First-principles data

[r²SCAN] tetragonal CrMnPt14 (space group P4/mmm, no. 123): abs(m_spin) on Cr (SOC) = 3.07 μ_B, abs(m_spin) on Mn (SOC) = 4.03 μ_B, total spin magnetic moment with spin-orbit coupling = 1.93 μB per formula unit
[r²SCAN] monoclinic Li3PuS4 (space group P2/c, no. 13): abs(m_spin) on Pu (SOC) = 3.20 μ_B
[r²SCAN] triclinic FeNi3Pt (space group P-1, no. 2): abs(m_spin) on Fe (SOC) = 3.14 μ_B, abs(m_spin) on Ni (SOC) = 0.80 μ_B, abs(m_spin) on Pt (SOC) = 0.37 μ_B, total spin magnetic moment with spin-orbit coupling = 5.58 μB per formula unit
[r²SCAN] orthorhombic VCrCoPt (space group Pmmm, no. 47): abs(m_spin) on V (SOC) = 1.47 μ_B, abs(m_spin) on Cr (SOC) = 2.77 μ_B, abs(m_spin) on Co (SOC) = 1.44 μ_B, total spin magnetic moment with spin-orbit coupling = 2.69 μB per formula unit